formula, symmetry, functional, result
La2InCuSi2, P-6m2, PET-OMat-S (machine-learned potential), C44 49.97 GPa; VRH Poisson's ratio 0.247; longitudinal wave velocity of the polycrystalline aggregate 4.630 km/s; polycrystalline shear wave velocity 2.685 km/s; Debye temperature from elastic constants 309.7 K
YSc4InN6, P-3m1, PET-OMAD-S (machine-learned potential), C44 116.6 GPa; VRH Poisson's ratio 0.224; longitudinal wave velocity of the polycrystalline aggregate 8.167 km/s; polycrystalline shear wave velocity 4.873 km/s; Debye temperature from elastic constants 703.8 K
W4STe7, P3m1, r2SCAN+rVV10, C44 18.31 GPa; VRH Poisson's ratio 0.187
AgSc2In, P4/mmm, PET-OMat-S (machine-learned potential), C44 56.82 GPa; VRH Poisson's ratio 0.318; longitudinal wave velocity of the polycrystalline aggregate 4.322 km/s; polycrystalline shear wave velocity 2.233 km/s; Debye temperature from elastic constants 267.1 K
MgCoB, P4/nmm, PET-OMat-S (machine-learned potential), C44 72.53 GPa; VRH Poisson's ratio 0.207; longitudinal wave velocity of the polycrystalline aggregate 6.733 km/s; polycrystalline shear wave velocity 4.094 km/s; Debye temperature from elastic constants 593.1 K
Ti2RuRh, Fm-3m, DFT-PBEsol, C44 83.73 GPa; VRH Poisson's ratio 0.356; longitudinal wave velocity of the polycrystalline aggregate 6.004 km/s; polycrystalline shear wave velocity 2.838 km/s; Debye temperature from elastic constants 392.2 K
InAl6Sb7, R3m, PET-OMat-S+D3(BJ) (machine-learned potential), C44 23.22 GPa; VRH Poisson's ratio 0.285; empirically predicted hardness H_V 3.932 GPa; longitudinal wave velocity of the polycrystalline aggregate 4.401 km/s; polycrystalline shear wave velocity 2.412 km/s; Debye temperature from elastic constants 257.9 K
Ta2Ni3Rh, R-3m, DFT-PBEsol, C44 116.3 GPa; VRH Poisson's ratio 0.304; longitudinal wave velocity of the polycrystalline aggregate 5.510 km/s; polycrystalline shear wave velocity 2.922 km/s; Debye temperature from elastic constants 411.9 K
Al5PSb4, I-4, PET-OMat-S+D3(BJ) (machine-learned potential), C44 42.44 GPa; VRH Poisson's ratio 0.274; empirically predicted hardness H_V 4.832 GPa; longitudinal wave velocity of the polycrystalline aggregate 5.059 km/s; polycrystalline shear wave velocity 2.823 km/s; Debye temperature from elastic constants 311.9 K
Al2B6N5P3, P3m1, GFN1-xTB (tight binding), C44 88.87 GPa; VRH Poisson's ratio 0.270; longitudinal wave velocity of the polycrystalline aggregate 10.41 km/s; polycrystalline shear wave velocity 5.843 km/s; Debye temperature from elastic constants 908.0 K
Zr3Zn2In, P4/mmm, MACE-MPA-0 (machine-learned potential), C44 70.61 GPa; VRH Poisson's ratio 0.315; longitudinal wave velocity of the polycrystalline aggregate 4.492 km/s; polycrystalline shear wave velocity 2.334 km/s; Debye temperature from elastic constants 287.4 K
Sc3Ru2Zn, P4/mmm, PET-OMat-S (machine-learned potential), C44 44.58 GPa; VRH Poisson's ratio 0.304; longitudinal wave velocity of the polycrystalline aggregate 5.061 km/s; polycrystalline shear wave velocity 2.685 km/s; Debye temperature from elastic constants 344.2 K
ZnVGe, P4/nmm, SevenNet-l3i5 (machine-learned potential), C44 18.93 GPa; VRH Poisson's ratio 0.390
SnHgS2, P-3m1, DFT-PBEsol, C44 5.54 GPa; VRH Poisson's ratio 0.255; longitudinal wave velocity of the polycrystalline aggregate 2.597 km/s; polycrystalline shear wave velocity 1.489 km/s; Debye temperature from elastic constants 168.2 K
BeAgVO4, I-4, PET-OMat-S (machine-learned potential), C44 27.00 GPa; VRH Poisson's ratio 0.313; longitudinal wave velocity of the polycrystalline aggregate 5.088 km/s; polycrystalline shear wave velocity 2.656 km/s; Debye temperature from elastic constants 371.4 K
Na2LiSb, F-43m, DFT-PBEsol, C44 20.92 GPa; VRH Poisson's ratio 0.274; longitudinal wave velocity of the polycrystalline aggregate 3.735 km/s; polycrystalline shear wave velocity 2.084 km/s; Debye temperature from elastic constants 243.7 K
Ga3AlBP5, R3m, GFN1-xTB (tight binding), C44 37.48 GPa; VRH Poisson's ratio 0.292; empirically predicted hardness H_V 5.837 GPa; longitudinal wave velocity of the polycrystalline aggregate 6.317 km/s; polycrystalline shear wave velocity 3.422 km/s; Debye temperature from elastic constants 417.4 K
InGaSSe, R3m, MACE-MPA-0+D3(BJ) (machine-learned potential), C44 15.79 GPa; VRH Poisson's ratio 0.254
YPt3B2, P6/mmm, PET-OMat-S (machine-learned potential), C44 59.26 GPa; VRH Poisson's ratio 0.321; longitudinal wave velocity of the polycrystalline aggregate 4.813 km/s; polycrystalline shear wave velocity 2.472 km/s; Debye temperature from elastic constants 340.2 K
W4Ag, I4/m, EAM (force field), C44 133.2 GPa; VRH Poisson's ratio 0.295; longitudinal wave velocity of the polycrystalline aggregate 4.946 km/s; polycrystalline shear wave velocity 2.666 km/s; Debye temperature from elastic constants 347.9 K
ScAlN2, R3m, PET-OMAD-S (machine-learned potential), C44 38.84 GPa; VRH Poisson's ratio 0.331; longitudinal wave velocity of the polycrystalline aggregate 8.536 km/s; polycrystalline shear wave velocity 4.289 km/s; Debye temperature from elastic constants 620.4 K
NaBaSb, P4/nmm, PET-OMat-S (machine-learned potential), C44 16.24 GPa; VRH Poisson's ratio 0.235; longitudinal wave velocity of the polycrystalline aggregate 3.289 km/s; polycrystalline shear wave velocity 1.937 km/s; Debye temperature from elastic constants 193.2 K
Cd3Zn3S4Te2, P3m1, Stillinger-Weber (force field), C44 29.70 GPa; VRH Poisson's ratio 0.297; longitudinal wave velocity of the polycrystalline aggregate 4.943 km/s; polycrystalline shear wave velocity 2.656 km/s; Debye temperature from elastic constants 301.7 K
ScCdPt2In2, P-4m2, PET-OMAD-S (machine-learned potential), C44 13.10 GPa; VRH Poisson's ratio 0.414; longitudinal wave velocity of the polycrystalline aggregate 3.473 km/s; polycrystalline shear wave velocity 1.332 km/s; Debye temperature from elastic constants 161.8 K